Simulation summary

Sr₂Si (distrontium silicide) (space group Pnma), (110) surface plane, 4.3 Å film / DFT (PBEsol) / mean NN distance 3.094 Å / film thickness t from the outermost nuclear positions 3.545 Å / separation of the closest pair of atoms 3.026 Å
CuIn2Sb2 (space group P21/c), (001) surface, 11.2 Å film / r2SCAN meta-GGA / mean NN distance 2.630 Å / film thickness t from the outermost nuclear positions 10.62 Å / separation of the closest pair of atoms 2.572 Å
(101̄0)-oriented AlGeO₃ surface (space group P3̄1m), 4.2 Å film / HSE06 hybrid DFT / mean NN distance 1.781 Å / film thickness t from the outermost nuclear positions 2.966 Å / separation of the closest pair of atoms 1.759 Å
CaYZn4 (space group Immm), (100) surface, 8.8 Å film / r2SCAN meta-GGA / mean NN distance 2.678 Å / film thickness t from the outermost nuclear positions 6.639 Å / separation of the closest pair of atoms 2.439 Å
Ti3Ru2Sn3 (space group P-62m), (10-10) surface, 12.6 Å film / r2SCAN meta-GGA / mean NN distance 2.632 Å / film thickness t from the outermost nuclear positions 11.11 Å / separation of the closest pair of atoms 2.440 Å
MgScRhPd, film, in (110) orientation,, about 11 Å thick, with Cd for the outermost Mg / DFT (PBEsol) / mean NN distance 2.672 Å / thickness between the outermost atoms 9.479 Å / dNN between a substituted site and the rest of the film 2.767 Å
(110)-oriented Hf₄MoPd surface (space group P4/mmm), 9.4 Å film / r2SCAN meta-GGA / mean NN distance 2.769 Å / film thickness t from the outermost nuclear positions 6.981 Å / separation of the closest pair of atoms 2.711 Å
(100)-oriented CaPdZn₂Ge surface (space group Imm2), 4.1 Å film / r2SCAN meta-GGA / mean NN distance 2.605 Å / film thickness t from the outermost nuclear positions 3.502 Å / separation of the closest pair of atoms 2.502 Å
(110)-oriented Nb₂Ni₂GeSi surface (space group Pmc2₁), 9.8 Å film / r2SCAN meta-GGA / mean NN distance 2.382 Å / film thickness t from the outermost nuclear positions 8.626 Å / separation of the closest pair of atoms 2.214 Å
PdAu2 (space group R-3m), (11-20) surface, 5.7 Å film / r2SCAN meta-GGA / mean NN distance 2.730 Å / film thickness t from the outermost nuclear positions 4.130 Å / separation of the closest pair of atoms 2.721 Å
(110)-oriented TiMnFeAl surface (space group F4̄3m), 8.2 Å film / DFT (PBEsol) (remark: doubtful) / mean NN distance 2.428 Å / film thickness t from the outermost nuclear positions 6.454 Å / separation of the closest pair of atoms 2.369 Å
(110)-oriented FeCo₅ surface (space group P4/mmm), 3.5 Å film / DFT (PBEsol) / mean NN distance 2.338 Å / film thickness t from the outermost nuclear positions 1.906 Å / separation of the closest pair of atoms 2.301 Å
Cu₂O (cuprous oxide) (space group P4₃2₁2), (101) surface plane, 7.0 Å film / r2SCAN meta-GGA / mean NN distance 1.859 Å / film thickness t from the outermost nuclear positions 5.872 Å / separation of the closest pair of atoms 1.804 Å
(110)-oriented La₃Cu surface (space group P4/mmm), 10.3 Å film / r2SCAN meta-GGA / mean NN distance 3.048 Å / film thickness t from the outermost nuclear positions 7.912 Å / separation of the closest pair of atoms 2.927 Å
Co2AgCu (space group R3m), (11-20) surface, 7.8 Å film / r2SCAN meta-GGA / mean NN distance 2.420 Å / film thickness t from the outermost nuclear positions 7.293 Å / separation of the closest pair of atoms 2.275 Å
(110)-oriented KTiPSe₅ surface (space group C2/m), 13.5 Å film / HSE06 hybrid DFT / mean NN distance 2.376 Å / film thickness t from the outermost nuclear positions 13.00 Å / separation of the closest pair of atoms 2.144 Å
(110)-oriented TiNbWAl surface (space group P4mm), 11.5 Å film / r2SCAN meta-GGA / mean NN distance 2.709 Å / film thickness t from the outermost nuclear positions 9.483 Å / separation of the closest pair of atoms 2.633 Å
(100)-oriented Ta₃Mo₅ surface (space group I4mm), 9.0 Å film / r2SCAN meta-GGA / mean NN distance 2.675 Å / film thickness t from the outermost nuclear positions 6.864 Å / separation of the closest pair of atoms 2.636 Å
(112̄0)-oriented YScAu₂Ge₂ surface (space group P3m1), 6.5 Å film / r2SCAN meta-GGA / mean NN distance 2.690 Å / film thickness t from the outermost nuclear positions 5.000 Å / separation of the closest pair of atoms 2.572 Å
ordered W₀.₅Mo₀.₅Ge, film, in (112̄0) orientation,, about 10 Å thick, with As for the outermost Ge / DFT (PBEsol) / mean NN distance 2.520 Å / thickness between the outermost atoms 8.739 Å / dNN between a substituted site and the rest of the film 2.555 Å
(112̄0)-oriented LaPdGaAl surface (space group R3m), 6.4 Å film / r2SCAN meta-GGA / mean NN distance 2.663 Å / film thickness t from the outermost nuclear positions 4.340 Å / separation of the closest pair of atoms 2.450 Å
(112̄0)-oriented SrMg₂Pt surface (space group R3m), 13.8 Å film / r2SCAN meta-GGA / mean NN distance 2.781 Å / film thickness t from the outermost nuclear positions 12.31 Å / separation of the closest pair of atoms 2.588 Å
TaMo6 (space group R-3m), (10-11) surface, 7.6 Å film / r2SCAN meta-GGA / mean NN distance 2.581 Å / film thickness t from the outermost nuclear positions 6.504 Å / separation of the closest pair of atoms 2.462 Å
(001)-oriented ScIrGa surface (space group Pnma), 11.2 Å film / r2SCAN meta-GGA / mean NN distance 2.555 Å / film thickness t from the outermost nuclear positions 10.29 Å / separation of the closest pair of atoms 2.421 Å
Ag₂Cu₃Al, film, in (001) orientation,, about 13 Å thick (on the ordered crystal's own axes), with Pt for the outermost Ag / DFT (PBEsol) / mean NN distance 2.526 Å / thickness between the outermost atoms 10.74 Å / dNN between a substituted site and the rest of the film 2.425 Å
(100)-oriented K₂PtAs₂ surface (space group Cmcm), 12.6 Å film / r2SCAN meta-GGA / mean NN distance 2.775 Å / film thickness t from the outermost nuclear positions 11.51 Å / separation of the closest pair of atoms 2.441 Å
(010)-oriented CsHgBrI₂ surface (space group P2₁/m), 10.1 Å film / HSE06 hybrid DFT / mean NN distance 2.858 Å / film thickness t from the outermost nuclear positions 7.139 Å / separation of the closest pair of atoms 2.605 Å
CuFeSb, film, in (100) orientation,, about 8 Å thick, with Au for the outermost Cu / DFT (PBEsol) / mean NN distance 2.551 Å / thickness between the outermost atoms 6.587 Å / dNN between a substituted site and the rest of the film 2.698 Å
(101̄0)-oriented Ca₃ZnAl₃Ge₂ surface (space group P6̄2m), 12.1 Å film / r2SCAN meta-GGA / mean NN distance 2.759 Å / film thickness t from the outermost nuclear positions 11.20 Å / separation of the closest pair of atoms 2.608 Å
(100)-oriented Pt₄Ni₅ surface (space group I4/mmm), 3.9 Å film / r2SCAN meta-GGA / mean NN distance 2.413 Å / film thickness t from the outermost nuclear positions 2.612 Å / separation of the closest pair of atoms 2.261 Å
ordered WSe₀.₅Te₁.₅ (space group Cm), ultrathin sheet, 1 layer / r²SCAN+rVV10 / mean NN distance 2.627 Å / thickness between the outermost atoms 3.679 Å / lattice constant a 3.475 Å / lattice parameter b 6.015 Å
(100)-oriented Ba₂MgBi₂ surface (space group Cmc2₁), 9.9 Å film / HSE06 hybrid DFT / mean NN distance 3.118 Å / film thickness t from the outermost nuclear positions 7.941 Å / separation of the closest pair of atoms 2.860 Å